Calculated properties

Crystal  Case  Method  Distance between the Si-Si neighbours that the load stretches most (at the highest stress) [Å]  Radius of the largest void, to the nearest nucleus (at the highest stress) [Å]  Largest lateral slip between neighbouring atoms (at the highest stress) [Å]
(101)[010] symmetric tilt grain boundary in C11b WSi2  pulled along its normal at 0 K with the lateral lattice held, 24-site bicrystal 3.2 Å across at its narrowest with boundaries 12 Å apart, 450 eV cutoff, strain counted from the clean bicrystal's length  r2SCAN  2.51  2.2  0.1